Calculated properties

SrCaTiRuO6 (space group Pmmm) by r2SCAN+rVV10 → average DOS within approximately ±0.4 eV of the Fermi level 0.272 states/eV per atom, electron spin polarization in an energy window around E_F -15.15 %, largest on-site spin moment 0.632 μB
Sn4SSe7, sheet by r²SCAN (remark: doubtful) → electron affinity χ 5.36 eV
Ga2AlP2Sb (space group Imm2), Ge substituting for Ga (next to 2 P and 2 Sb), under -2.25% of biaxial strain in the (001) plane ({001} on the underlying tetragonal axes), 1 in 10 by r²SCAN (remark: doubtful: it includes the strain energy of another functional's geometry) → energy of substitution 1.66 eV
GeSi5 (space group C2/m), As substituting for Si (site 4 of 5), 3.33% As by GGA-PBEsol → theoretical energy gap between occupied and unoccupied states 0.000 eV
ordered In0.5Ga0.5P0.5As0.5 (space group Pmn21), (1 0 0) facet, 8.3 Å thick film by HSE06@PBE → theoretical minimum vertical band gap 1.821 eV
MoWPt4NiSi5 (space group Pm) by GGA-PBEsol → V/N 14.5 Å³/atom
w-boron nitride (space group P63mc), (10-10) facet, 6.6 Å thick film by LDA → electron affinity χ 1.71 eV; vs lab value: BN (cubic, F-43m): electron affinity = -0.3 eV
Ta5NbN6 (space group Cm), neutral tantalum vacancy (site 4 of 4), 24-atom supercell, referenced to the pure elements by r²SCAN → defect formation enthalpy ΔH_f 4.40 eV